PBEsol+DMFT predicts that a Ti atom occupying a Mn lattice site in manganese ditelluride (MnTe2) [#164] (1 in 9) has a highest long-lived on-site d-electron moment in the paramagnetic (PM) phase of 3.319 μB and a largest instantaneous d-shell magnetic moment of 3.516 μB.
PBEsol+DMFT predicts that a Co atom occupying a Si lattice site in nickel monosilicide (NiSi) [#59] (25% Co) has a highest long-lived on-site d-electron moment in the paramagnetic (PM) phase of 0.330 μB and a largest instantaneous d-shell magnetic moment of 1.427 μB.
PBEsol+DMFT gives H2MnAsO5 [#15] (remark: not the ground state) a highest long-lived on-site d-electron moment in the paramagnetic (PM) phase of 3.921 μB and a largest instantaneous d-shell magnetic moment of 3.996 μB.
PBEsol+DMFT gives a neutral In vacancy defect (11-fold site) in MgNiIn5 [#123] (28-atom cell) a highest long-lived on-site d-electron moment in the paramagnetic (PM) phase of 0.061 μB and a largest instantaneous d-shell magnetic moment of 0.959 μB.